{"compound": "YAlO3 (yttrium orthoaluminate)", "space_group": "Cmcm, orthorhombic", "system": "(110) face, AlO termination above Y2AlO3, from the bulk band edges", "method": "r2SCAN", "electron affinity (EA) [eV]": 1.16}
{"compound": "hexagonal lanthanum oxide", "space_group": "P-3m1, trigonal", "system": "substitutional Mo impurity at the La site", "method": "HSE06", "(4+/3+) CTL above the VBM [eV]": 0.54, "(4+/3+) CTL below the CBM [eV]": 4.74, "(3+/2+) CTL above the VBM [eV]": 2.32, "(3+/2+) CTL below the CBM [eV]": 2.96, "(2+/+) CTL above the VBM [eV]": 3.14, "(2+/+) CTL below the CBM [eV]": 2.13}